First-principles data

formula & case & functional & remark & ΔG(separated reactants → product complex) at 25 °C [kJ/mol] \\
\hline
the aqueous cleavage of the Si-N bond of Si(NH2)3-NH2 (a cluster model of silicon nitride) by acid hydrolysis with H3O⁺ & 6 further explicit waters, etchant at 1 mol/L, associative path & LC-ωPBE-D3(BJ)/SMD//B3LYP-D4 & this method missed its lab check & -157.0 \\